1. YScAl<sub>4</sub> (F-43m, cubic): WC computed band gap 0.00 eV
2. Ti<sub>3</sub>Fe<sub>2</sub>Ga (P4/mmm, tetragonal): DFT-r2SCAN average volume per atom 13.6 A^3/atom
3. RuWO<sub>5</sub> (Amm2, orthorhombic): DFT-PBEsol bulk modulus K 219 GPa
4. PdPt2Bi2 (R-3m): DFT-PBEsol average volume per atom 20.9 A^3/atom